DFT results

compound  symmetry  system  method  remark  result  experiment
MgCu2-type BaPd2  -  +2.4% biaxial strain in the (001) plane, other dimensions held  TPSS  doubtful  DOS near EF (about ±0.2 eV) 0.241 states/eV per atom  -
cubic HfCo2  Fd-3m, cubic  at 9 GPa  r2SCAN  -  DOS near EF (about ±0.2 eV) 1.240 states/eV per atom  -
SnWS2Se2  -  two-dimensional (2D) nanosheet  PBEsol  -  DOS near EF (about ±0.2 eV) 0.320 states/eV per atom  -
Mn3Co3Sn2  Amm2  -1% biaxial strain in the (001) plane  PBEsol  -  DOS near EF (about ±0.2 eV) 1.186 states/eV per atom; spin polarisation in the vicinity of the Fermi level -34.53 %; maximum atom-resolved spin moment 2.354 μB  -
ε-Cu3Sn  Pmmn  -  BLYP  -  DOS near EF (about ±0.2 eV) 0.291 states/eV per atom  -
tetragonal Mo2Co  I4/mcm, tetragonal  on the lattice of Ta2Co  PBEsol  -  DOS near EF (about ±0.2 eV) 1.191 states/eV per atom; Drude plasma energy ħω_p averaged over directions 3.638 eV; Drude plasma energy ħω_p along the c axis 3.941 eV; product of resistivity and electron mean free path, averaged over directions 9.711 10⁻¹⁶ Ω m²; basal-plane ρλ 10.70 10⁻¹⁶ Ω m²; out-of-plane (c-axis) ρλ product 8.200 10⁻¹⁶ Ω m²  -
rhombohedral Co2AgCu2  R-3m, rhombohedral  -  PBE  -  DOS near EF (about ±0.2 eV) 0.567 states/eV per atom; spin polarisation in the vicinity of the Fermi level -46.42 %; maximum atom-resolved spin moment 1.693 μB  -
VSnS4  -  two-dimensional (2D) nanosheet, -2% uniaxial strain in its plane, at right angles to a shortest lattice vector  PBEsol  -  DOS near EF (about ±0.2 eV) 0.410 states/eV per atom; spin polarisation in the vicinity of the Fermi level 55.67 %; maximum atom-resolved spin moment 0.721 μB; strain energy Es 3.236 meV atom⁻¹; 2D uniaxial stress σ (positive in tension) -1.491 N/m  -
Si3CGe2  P3m1  -  PW91  -  DOS near EF (about ±0.2 eV) 0.112 states/eV per atom  -
bcc Fe  Im-3m  started as bcc  PBE  -  DOS near EF (about ±0.2 eV) 0.970 states/eV per atom; Fermi velocity averaged over the Fermi surface 3.974 10⁵ m/s; spin polarisation in the vicinity of the Fermi level 46.40 %; VRH shear modulus G 84.31 GPa; isotropic Young's modulus in the Voigt–Reuss–Hill (VRH) scheme 220.3 GPa; elastic stiffness coefficient c11 278.8 GPa  shear modulus 81.6 GPa (293 K), Young's modulus 211.4 GPa (293 K, soft iron), C11 237 GPa (α, bcc, single crystal, 298 K)
hexagonal HfN  P63mc, hexagonal  -  r2SCAN+SOC  -  DOS near EF (about ±0.2 eV) 0.676 states/eV per atom; Fermi velocity averaged over the Fermi surface 3.891 10⁵ m/s  -
hexagonal Fe2STe  P-6m2, hexagonal  -  PBE  -  DOS near EF (about ±0.2 eV) 1.099 states/eV per atom; Fermi velocity averaged over the Fermi surface 2.359 10⁵ m/s; spin polarisation in the vicinity of the Fermi level -44.96 %; maximum atom-resolved spin moment 2.243 μB  -
AuAlNI  R3m  -  r2SCAN+D3(BJ)  -  DOS near EF (about ±0.2 eV) 0.284 states/eV per atom; Fermi velocity averaged over the Fermi surface 7.294 10⁵ m/s  -
B2 NiAl  Pm-3m  at 8 GPa  PBE  -  DOS near EF (about ±0.2 eV) 0.396 states/eV per atom; Fermi velocity averaged over the Fermi surface 7.540 10⁵ m/s  -
orthorhombic RhIrO4  Cmmm, orthorhombic  +3.38% shear strain between [100] and [001]  PBE  -  DOS near EF (about ±0.2 eV) 0.548 states/eV per atom; strain energy Es 4.565 meV atom⁻¹; τ 3.993 GPa  -
trigonal LiFeS2  P-3m1, trigonal  +5.4% shear strain between [0001] and [1-100]  LDA  -  DOS near EF (about ±0.2 eV) 0.884 states/eV per atom; Fermi velocity averaged over the Fermi surface 1.428 10⁵ m/s; spin polarisation in the vicinity of the Fermi level -76.98 %; maximum atom-resolved spin moment 0.849 μB; strain energy Es 5.780 meV atom⁻¹; τ 2.505 GPa  -